First-principles data

| formula | space group | case | theory | remark | result |
|---|---|---|---|---|---|
| BaZn(CN2)2 | Pbca | at 300 K | DFT-r2SCAN | - | phononic part of the thermal conductivity for heat flow along the crystallographic a axis 1.7 W m-1 K-1; LTC along the b-axis 2.0 W m-1 K-1; κ_L along c 2.0 W m-1 K-1 |
| orthorhombic Ba3AlSb3 | Cmce | negative charge carriers (e⁻) | r2SCAN + SOC | The undoped crystal's own electrons and holes change the coefficient by 10 μV/K or more up to 10¹⁸ per cm³ at 600 K and up to 10¹⁹ at 900 K, and the second set's often at heavier doping and lower temperature too. Those values hang on the gap, and on giving electrons and holes the same relaxation time. r2SCAN usually makes a gap too narrow. HSE06 gives these bands a gap of 0.80 eV | maximum PF/τ at 300 K 4.1 ×10¹⁰ W/(m K² s); maximum PF/τ at 600 K 11 ×10¹⁰ W/(m K² s); maximum PF/τ at 900 K 19 ×10¹⁰ W/(m K² s) |
| BaMg5Sb4 | P-3m1 | - | r2SCAN + SOC | The undoped crystal's own electrons and holes change the coefficient by 10 μV/K or more up to 10¹⁸ per cm³ at 600 K and up to 10¹⁹ at 900 K, and the second set's often at heavier doping and lower temperature too. Those values, of which some even have their sign reversed, hang on the gap, and on giving electrons and holes the same relaxation time. r2SCAN usually makes a gap too narrow. HSE06 gives these bands a gap of 0.65 eV | S (undoped, τ ∝ 1/DOS, 900 K) 37 μV/K |
| tetragonal Ni4IrPt4 | I4/mmm | iridium-193 Mössbauer spectra | DFT-r2SCAN | - | quadrupole splitting (QS) at the Ir site 2.06 mm/s; Ir-site V_zz 13.4 ×10²¹ V/m²; Ir quadrupolar asymmetry parameter η_Q 0.00 |
| trigonal RbBiHgI6 | P312 | - | r2SCAN+rVV10 | - | Hg-site V_zz -1.12 ×10²¹ V/m²; Hg quadrupolar asymmetry parameter η_Q 0.00; magnitude of e²qQ/h at the Hg site 10.5 MHz; highest ν_NQR(Hg) 5.25 MHz |
| orthorhombic Ti2IrZn2 | Cmmm | - | DFT-r2SCAN | - | magnitude of e²qQ/h at the Ir site 61.8 MHz; highest ν_NQR(Ir) 31.8 MHz |
| orthorhombic Sr6As3O | Cmc2_1 | - | r2SCAN+rVV10 | - | DOS at E_F 0.23 per eV per atom; bare linear specific-heat coefficient γ_b 5.3 mJ/(mol K²) |
| hexagonal Ca3Au2In3 | P-62m | - | DFT-r2SCAN | - | Au-site V_zz 30.4 ×10²¹ V/m²; Au quadrupolar asymmetry parameter η_Q 0.00 |